C$_2$SiTi$_3$ MAX phase, Pd$_\text{Si}$ center, 1 in every 8 substituted by r2SCAN -> substitutional energy 0.71 eV
B$_2$CaCo$_2$N(100) surface [I4/mmm], 6.9 Å slab by PBEsol+DMFT -> largest lasting magnetic moment of any d shell in the paramagnetic regime 0.655 μB, highest instantaneous on-site magnetic moment of the d electrons 1.487 μB, effective mass enhancement 1.912
Cu$_4$PdY$_5$(101) surface [P4/mmm], 10.1 Å slab by SOGGA (remark: doubtful: it includes the strain energy of another functional's geometry) -> specific surface energy 1.52 J/m^2
AsCa$_2$GaGe [P2$_1$/m] by r2SCAN -> a 7.363 Å, b lattice parameter 4.141 Å, unit-cell parameter c 8.931 Å
As$_2$CsKZn$_2$(11$\bar{2}$0) surface [P$\bar{3}$m1], 8.4 Å slab by HSE06 -> ionization energy 3.82 eV
PdZn$_3$(111) surface [Pm$\bar{3}$m], 8.8 Å slab by LDA -> near-Fermi-level density of states (DOS, window half-width ≈ 0.2 eV) 0.468 states/eV per atom
RhNiCu4 [P4/mmm], (110) surface, 3.6 Å film by PBEsol -> net magnetization 0.14 Bohr magnetons per atom
As$_4$HfNi$_4$TiZr [Pm] by r2SCAN -> a 6.293 Å, b lattice parameter 3.757 Å, unit-cell parameter c 7.163 Å, calculated density 8.355 g/cm^3, mean nearest-neighbour (NN) spacing 2.449 Å, β (conventional cell) 90.06 degrees
Mo, Na$_\text{Mo}$ center, 1 in every 32 substituted by TPSS (remark: doubtful) -> near-Fermi-level density of states (DOS, window half-width ≈ 0.4 eV) 0.594 states/eV per atom
Ti2Pd2InSb [Fdd2], Cd substituting for In, 1 in 4 by r2SCAN -> substitutional energy 1.19 eV
Ti$_5$WZn$_2$(100) surface [I4/mmm], 9.0 Å slab by PBEsol -> specific surface energy 2.11 J/m^2
Cd$_4$GeSe$_6$ [Cc], Ga$_\text{Cd}$ center (site 2 of 4), 1 in every 16 substituted by PBEsol -> substitutional energy 0.69 eV
Al$_2$SSe$_2$ [Imm2] by CAM-B3LYP -> calculated largest E$_g$ near the Fermi energy 6.211 eV, calculated ε(lowest unoccupied) − ε(highest occupied) 6.211 eV
Ba$_2$O$_5$RbTa(100) surface [Immm], 4.0 Å slab by HSE06 -> ionization energy 4.43 eV
ErVO4 [I41/a] by PBEsol -> formation energy from the elements -2.95 eV atom⁻¹
Nb2RhAu2 [Immm] by HSE06 -> calculated E$_g$ 0.00 eV
Ag3PO4 [R3c] by r2SCAN -> formation energy from the elements -1.26 eV atom⁻¹ [measured: Ag3PO4 (cubic, P-43n): formation enthalpy = -990 kJ/mol, or -1.28 eV/atom (298 K)]
Ir, (0001)-oriented film, t ≈ 13 Å, outermost Ir atoms replaced with Pd by r2SCAN -> near-Fermi-level density of states (DOS, window half-width ≈ 0.2 eV) 1.304 states/eV per atom
tetragonal AgCl$_2$Cs(100) surface, 5.0 Å slab by HSE06 -> calculated E$_g$ 4.28 eV [measured: AgCl2Cs (Cmcm): optical gap = 4.38 eV (powder, indirect, microcrystals grown with NaCl additive (Na/Ag = 0.5), Tauc plot)]
Pt$_3$S$_5$Se$_5$Ti$_2$ [P1], Sc$_\text{Ti}$ center (next to 3 S and 3 Se), 1 in every 4 substituted by r²SCAN+D3(BJ) -> calculated largest E$_g$ near the Fermi energy 0.289 eV, calculated ε(lowest unoccupied) − ε(highest occupied) 0.000 eV
PdS$_4$Sn [P2/m], atomically thin sheet, layer count 1 by r2SCAN -> ionization energy 6.54 eV
AlGa$_4$N$_3$P$_2$(100) surface [C2], 15.4 Å slab by PBEsol -> mean nearest-neighbour (NN) spacing 2.010 Å, distance between the top and bottom atomic planes of the slab 15.29 Å, shortest nearest-neighbor distance 1.848 Å
cubic perovskite FeO$_3$Sr, Mn$_\text{Fe}$ center, 1 in every 8 substituted by r2SCAN -> a 3.827 Å, average bond length at the dopant site (6 nearest neighbors) 1.916 Å, relative change in mean atomic volume -0.067 %
Ge [R$\bar{3}$m] by LDA (VWN) (remark: doubtful: the k-mesh, or the interpolation on it, may be too coarse) -> near-Fermi-level density of states (DOS, window half-width ≈ 0.4 eV) 0.554 states/eV per atom
S$_2$Sb$_2$Te [R3m], atomically thin sheet, N = 2 layers by HSE06+D3(BJ) (remark: doubtful) -> electron affinity χ 3.96 eV
La$_4$Te$_7$ [Cmm2], Br$_\text{Te}$ center (5-fold site), 1 in every 21 substituted by rev-vdW-DF2 (remark: doubtful: it includes the strain energy of another functional's geometry) -> substitutional energy -0.67 eV
SrReF6 [R-3], Nb substituting for Re, 1 in 4 by PBEsol -> total spin moment per cell 9.926 μB, largest on-site spin moment 2.340 μB
Mg$_2$PbPd$_8$Sn$_3$Y$_2$ [Cm] by SevenNet-0 (machine-learned potential) -> bulk modulus K 93 GPa
Mg$_3$Zn$_2$(100) surface [Immm], 6.6 Å slab by r2SCAN -> specific surface energy 0.89 J/m^2
B$_3$SnTa$_4$ [P6$_3$/mmc] by TM -> near-Fermi-level density of states (DOS, window half-width ≈ 0.4 eV) 0.257 states/eV per atom
Al$_2$FeLiO$_6$(010) surface [C2/m], 16.8 Å slab by r²SCAN+rVV10 (remark: not the ground state) -> net magnetization 0.30 Bohr magnetons per atom
Br$_6$CsGeSc [P312] by r2SCAN (remark: doubtful) -> m$_h$* (harmonic average over directions) 6.140 m_e